Calculated properties

r2SCAN + Kubo-Greenwood on PBEsol geometries run on Cu (Fm-3m, no. 225), W randomly substituted for Cu, 5.8 per 100 lattice sites, atoms at rest, averaged over directions finished: residual resistivity ρ_0 = 91.9 micro-ohm cm, specific residual resistivity of the defects ρ_0/c = 16 μΩ cm per % of sites